DFT results

uncovered (0001) face of ruthenium, surface Ru atom (bonded to 9 Ru, and to C of the adsorbate; level with the adsorbate-free surface's top heavy atom) beside intact adsorbed CF3, at a coverage of 0.99/nm²; r2SCAN ΔSCF on r2SCAN+rVV10 geometries (remark: its lab check passed, but had no case like this); Fermi-referenced Ru 3d5/2 XPS binding energy calibrated to a single measured peak: 279.76 eV; Ru 3d5/2 BE shift from the substrate signal: -0.24 eV; initial-state component of the Ru 3d5/2 binding energy shift with respect to the substrate line: -0.27 eV; final-state relaxation term in BE(Ru 3d5/2) − BE(substrate Ru 3d5/2): 0.03 eV